Calculations on Pt_{Si} in orthorhombic TiSi2 (Fddd) (rich limits set by the pure elements or spontaneous vacancies, ignoring other compounds) with RPBE on r2SCAN geometries (remark: not checked against measurements) yield a solution energy (Ti-rich, Pt from bulk Pt) of -0.17 eV and a solution energy (Si-rich, Pt from bulk Pt) of 0.61 eV.